First-principles data

orthorhombic FeMo6Nb8Ni (Fmmm) was studied in PBEsol, where its heat of formation equals -0.09 eV per atom.
CdHgTe2 (P3m1) was studied in PET-OMat-S (machine-learned potential), where its heat of formation equals -0.31 eV per atom.
monoclinic Mo3S4Se4W (Pm) was studied in rev-vdW-DF2, where its heat of formation equals -0.84 eV per atom.
monoclinic HfMg3N6Ti2 (C2/m) was studied in LDA (remark: doubtful: it includes the strain energy of another functional's geometry), where its heat of formation equals -1.68 eV per atom.
Within r2SCAN, tetragonal Fe4Hf5Mo (P4/mmm) is found to have a heat of formation of -0.07 eV per atom.
Within HSE06, tetragonal GaNi2Pt (I-4m2) (remark: doubtful: it includes the strain energy of another functional's geometry) is found to have a heat of formation of -0.38 eV per atom.
Within r2SCAN, tetragonal Rh4Sc5Sn (P4/mmm) is found to have a heat of formation of -0.98 eV per atom.
In2AsSb (I-42d) was studied in r2SCAN, where its heat of formation equals -0.31 eV per atom.
Within MACE-MPA-0 (machine-learned potential), tetragonal Co3FeTa4V4 (P422) is found to have a heat of formation of -0.12 eV per atom.
Within r2SCAN, tetragonal AgNiZr4 (P4/mcc) is found to have a heat of formation of -0.15 eV per atom.
tetragonal MgSr8 (I4/mmm) was studied in AM05 (remark: doubtful: it includes the strain energy of another functional's geometry), where its heat of formation equals 0.00 eV per atom.
hexagonal Ni3Rh (P6_3/mmc) was studied in r2SCAN, where its heat of formation equals 0.02 eV per atom.